First-principles data

Within PBE, cubic rhenium trioxide (uniaxial strain ε = -1.5% along [110]) is found to have an average electron speed at the Fermi level of 8.722 10⁵ m/s. tetragonal lanthanum dicarbide in I4/mmm (-1.2% isotropic strain within the (001) plane) was studied in PET-OMat-S (machine-learned potential), where its strain energy per atom equals 3.125 meV per atom and its mean in-plane stress (negative in compression) equals -2.517 GPa. Within PBE, B2 ruthenium aluminide is found to have an average DOS within approximately ±0.4 eV of the Fermi level of 0.729 states/eV per atom. Within PET-OMAD-S (machine-learned potential), ordered ZnTe₀.₅Se₀.₅ in P4̄m2 is found to have a Hill shear modulus of 25.42 GPa, a Young's modulus (Voigt–Reuss–Hill average) of 66.07 GPa, a maximum phonon frequency at Γ (simulation cell) of 196.9 cm-1, a mixing enthalpy with respect to F4̄3m ZnSe and F4̄3m ZnTe of 22.33 meV per atom, a VRH Poisson's ratio of 0.300 and a polycrystalline longitudinal elastic wave velocity vl of 3.994 km/s.